Simulation summary

Within PBE0-D3(BJ), gaseous ReCp(CO)2(N2) is found to have a dipole moment μ of 4.43 D, an E(HOMO) of -6.40 eV, a calculated H-L gap of 5.58 eV, a ZPE correction to the electronic energy of 291.7 kJ/mol, a S° at T = 298 K of 442 J/(mol K) and a harmonic wavenumber of the strongest infrared band of 2031 cm⁻¹.
Br at the As position in cubic GaAs was studied in DD-RSH-CAM, where its shortest Br–Ga bond length, q = +2 equals 2.70 angstrom, its displacement of Br from the lattice site in charge state +2 equals 0.06 angstrom, its shortest Br–Ga bond length, q = 0 equals 2.52 angstrom and its displacement of Br from the lattice site in charge state 0 equals 0.84 angstrom.
Within RPBE on rescaled r2SCAN geometries, a free-standing 0.49 nm diameter [110] nanowire of TiN (space group Fm-3m) (6 atoms per unit cell, composition Ti₃N₃) (remark: not checked against measurements) is found to have an energy ΔE above the bulk crystalline phase (T = 0 K) of 1.153 eV atom⁻¹ and an excess energy per unit nominal surface area at 0 K of 2.35 J m-2.
Within r2SCAN-D4//ωB97X-D3(BJ), In–OH bond cleavage in gas-phase In(OH) (remark: not checked against measurements) is found to have a dissociation energy at 0 K of 3.96 eV.